DFT results

r²SCAN ΔSCF on r²SCAN+rVV10 geometries predicts that a C atom (in C3H8ClOSi; bonded to 2 H and 2 C) of the adsorbed product of the step O-Si(nPr)Cl2* + H2O → O-Si(nPr)Cl(OH)* + HCl (earlier: Si(nPr)Cl3 binds at O-H and loses Cl as HCl) on α-cristobalite SiO2(101) with 4.9 single silanols per nm² (coverage 0.61 per nm²) (remark: not checked against measurements; the product may have lower forms) has a core-level C 1s binding-energy shift (relative to C bonded to 2 H and 2 C in gaseous Si(nPr)Cl3) of -0.72 eV, an initial-state part of the C 1s shift (relative to C bonded to 2 H and 2 C in gaseous Si(nPr)Cl3) of -0.14 eV and a final-state (screening) part of the C 1s shift (relative to C bonded to 2 H and 2 C in gaseous Si(nPr)Cl3) of -0.58 eV.
ωB97X-D3(BJ) gives gaseous BBr3(NCMe)⁻ (doublet, anion of: (acetonitrile)tribromoboron) a central atom–ligand distance d(B–Br) of 2.036 Å, a d(B–N) of 1.488 Å, a min ∠Br-B-Br of 108 °, a largest Br–B–Br bond angle of 109 °, a Br-B-N bond angle (min.) of 109 ° and a largest Br–B–N bond angle of 114 °.
r²SCAN with HSE06 band edges gives Gd on C's site in 4H-SiC in P63mc (on the 2a site with 4 Si neighbours at a mean 1.89 Å) (remark: a further charge may be stable; a charge may not be stable; this method missed its lab check) a highest stable charge q of 5 e.
GGA-PBEsol predicts that Ti ad-cluster of 5 atoms on Ru(0001) (most favorable adsorption geometry found, cluster unreacted with the surface) (remark: the same calculation in r2SCAN+rVV10 missed its lab check) has an energy per atom to break the cluster up completely into isolated adatoms on the surface of -0.15 eV, a dissociation energy for loss of one atom as an isolated adatom of -0.32 eV, an energy per atom above the bulk-metal reference of -0.76 eV, a mean adsorption energy per atom relative to free atoms (positive = exothermic) of 6.58 eV and an energy to split into supported clusters of 3 and 2 atoms of -0.48 eV.
r²SCAN predicts that a Ga atom (neighbours O at 1.80, 1.84, 1.86 and 1.88 Å; nearest metal Zn at 3.15 Å; 2.41 Å from the defect) at interstitial H (charge +1; as a hydroxyl; nearest metals Ga at 2.4 Å, In at 2.6 Å, Zn at 3.2 Å, Zn at 3.4 Å and Ga at 3.8 Å) in low-density amorphous structure of InGaZnO₄ at 5.24 grams per cubic centimetre (remark: such values missed their lab check; a learned potential made the glass; the structure isn't a minimum in HSE06) has a quadrupole interaction constant C_Q of the ⁷¹Ga nucleus of 15.3 MHz and an asymmetry ηQ of the quadrupole coupling tensor of 0.62.
HSE06 on r²SCAN+rVV10 geometries predicts that polar orthorhombic HfO₂ (space group Pca2₁) ((111) film, -1% biaxial strain, homogeneous switching via Pbcm with O crossing the cation planes) has a calculated E_gap (at the transition state) of 5.9 eV.
binary-encounter-Bethe (BEB) theory on Hartree-Fock orbitals with an ωB97M-V threshold gives gaseous GaH2(OH2) (name: aquadihydridogallium) (remark: not checked against measurements) an electron collisional ionisation rate coefficient in a Maxwellian plasma with kT_e = 2 eV of 7e-16 m³/s, an electron collisional ionisation rate coefficient in a Maxwellian plasma with kT_e = 3 eV of 3.4e-15 m³/s, an electron collisional ionisation rate coefficient in a Maxwellian plasma with kT_e = 5 eV of 1.5e-14 m³/s and an electron collisional ionisation rate coefficient in a Maxwellian plasma with kT_e = 10 eV of 5.7e-14 m³/s.
PBE0-D3(BJ) gives the gas-phase reaction Ga(vinyl)3 → GaH(vinyl)2 + C2H2 (remark: not checked against measurements) an enthalpy of activation, ΔH‡, at T = 298 K for one step of 221.7 kJ/mol and a single-step entropy of the transition state relative to the reactants at 298 K and 1 bar of 9 J/(mol K).
rev-vdW-DF2 predicts that Si2 adsorbed on Si-terminated Mo3Si(110) (remark: this method missed its lab check) has a reaction energy of formation from gaseous SiH₄ and gaseous H₂ of -1.17 eV.
r²SCAN+rVV10 gives a w-Al₀.₆₇Sc₀.₃₃N(0001) capacitor (Pt(111) electrodes, shorted, V = 0) (8 cation planes thick, ordered alloy with zigzag chains of the rarer cation, fcc Pt strained to fit the film, abrupt single-domain model, with 2/3 N added for each outermost cation at its top interface, polarized away from the top interface, planes counted from the interface that the polarization points away from) (remark: not checked against measurements; an electrode reconstructed) a mean cation Bader charge q_Bader in cation plane 1 of 2.24 e, a mean cation Bader charge q_Bader in cation plane 2 of 2.23 e, a mean cation Bader charge q_Bader in cation plane 3 of 2.23 e, a mean cation Bader charge q_Bader in cation plane 4 of 2.23 e, a mean cation Bader charge q_Bader in cation plane 5 of 2.23 e and a mean cation Bader charge q_Bader in cation plane 6 of 2.23 e.
r²SCAN+rVV10 gives tetrakis(dimethylamido)hafnium adsorbed on a full inhibitor layer of bis(dimethylamino)dimethylsilane (bound by SiMe2(NMe2)2 + H* → SiC4H12N* + C2H7N; 2.3 per nm²) on hydroxylated monoclinic ZrO2(-111), with 4.5 bridging OH per nm² (1.33 nm² cell) (remark: the reference layer relaxed to a lower form) a closest H···H contact between the adsorbed molecule and the inhibitor layer of 2.22 Å, a precursor Hf height relative to the top of the undisturbed layer (highest heavy atom) of 3.3 Å and a Bader net charge of the adsorbate of 0.00 e.
HSE06 on r²SCAN geometries predicts that a Ga atom (bonded to 4 O; 2.79 Å from the defect) at interstitial H (charge -1; as a hydroxyl; nearest metals In at 2.7 Å, In at 2.7 Å, In at 2.7 Å, Ga at 2.8 Å and In at 3.2 Å) in a-In-Ga-O (cation ratio In:Ga = 3:1) (remark: such values missed their lab check; a learned potential made the glass; metals trap two of the electrons, and in HSE06 such forms are almost never as stable as charge +1; includes a lasting rearrangement of the glass) has a quadrupole interaction constant C_Q of the ⁷¹Ga nucleus of 23.8 MHz.